Calculated properties

formula & system & method & remark & result \\
\hline
OH-terminated α-cristobalite SiO2(101) with 4.9 single Si-OH groups per nm² & band of the O-H stretch of weakly hydrogen-bonded OH bonded to Si (one mode per cell) at the reacting site before the step O-HfCl3* + tBuOH → O-HfCl2(OtBu)* + HCl (earlier: HfCl4 binds at O-H and loses Cl as HCl), 1.6 nm² cell & DFT-PBEsol & not checked against measurements; rough, from few k-points & IR band intensity per simulation cell (sum over both field directions parallel to the surface) 450 km/mol \\
bare TiN(100) & band of the Hf-Cl stretch of Cl bonded to Hf and Ti (2 modes per cell) at the reacting site after the step HfCl4 → HfCl3* + Cl*, 1.2 nm² cell & DFT-PBEsol & not checked against measurements; the product may have lower forms; less sure, as it couples to atoms that were held & integrated IR absorption intensity per cell, polarised along the surface normal 23 km/mol \\
a-Al2O3 surface at a coverage of 7.2 OH/nm² & band of the bend of OH bonded to two Al (the highest in wavenumber of 4 such; one mode per cell) at the reacting site after the step O-H* + HfCl4 → O-HfCl3* + HCl, 1.1 nm² cell & rev-vdW-DF2 & not checked against measurements; one small patch, and a learned potential made the glass; other bonds also changed, which the equation doesn't show; the product may have lower forms & integrated IR absorption intensity per cell, polarised along the surface normal 4.5 km/mol \\
bare (110)-oriented W & band of the umbrella of CH3 bonded to N (mixed with the antisymmetric deformation of CH3 bonded to Si and W; 2 modes per cell) at the reacting site after the step SiMe3(NMe2) → SiMe3* + NMe2*, 1.1 nm² cell & r2SCAN+rVV10 & not checked against measurements; the product may have lower forms & integrated IR absorption intensity per cell, polarised along the surface normal 0.8 km/mol \\
Si(111)–OH at 100% coverage of the Si atop sites & band of the Si-O stretch of OH bonded to Si (4 modes per cell) at the reacting site after the step O-H* + SiMe3(NMe2) → O-SiMe3* + HNMe2, 1.2 nm² cell & rev-vdW-DF2 & not checked against measurements; an idealized termination; the product may have lower forms & integrated IR absorption intensity per cell, polarised along the surface normal 75 km/mol \\
a-InGaZnO4 surface at a coverage of 6.9 OH/nm² & band of the torsion of CH3 bonded to C (mixed with the skeletal bend at N bonded to two C and Si; one mode per cell) at the reacting site before the step O-H* + O-SiH2(NEt2)* → (O)2SiH2* + HNEt2 (earlier: SiH2(NEt2)2 binds at O-H and loses NEt2 as HNEt2), 1.2 nm² cell & DFT-PBEsol & not checked against measurements; one small patch, and a learned potential made the glass & integrated IR absorption intensity per cell, polarised along the surface normal 0.1 km/mol \\
bare (0001)-oriented Ru & band of the skeletal bend at N bonded to two C and two Ru (mixed with the skeletal bend at Ru bonded to N and 9 Ru; the 3rd highest in wavenumber of 3 such; one mode per cell) at the reacting site before the step NMe2* → MeN=CH2* + H* (earlier: NMe2 is adsorbed alone), 1.0 nm² cell & DFT-PBEsol & not checked against measurements & integrated IR absorption intensity per cell, polarised along the surface normal 0.2 km/mol \\
monoclinic HfO2(001) after amination, bearing bridging NH2 at 3.8 nm⁻² and bridging OH at 3.8 nm⁻² & band of the symmetric Hf-N stretch of NH bonded to two Hf and Mo (mixed with the antisymmetric Hf-O stretch of O bonded to two Hf and Mo; one mode per cell) at the reacting site after the step N-H* + MoO2Cl2 → N-MoO2Cl* + HCl, 1.1 nm² cell & r2SCAN+rVV10 & not checked against measurements; the product may have lower forms; less sure, as it couples to atoms that were held & integrated IR absorption intensity per cell, polarised along the surface normal 1.0 km/mol \\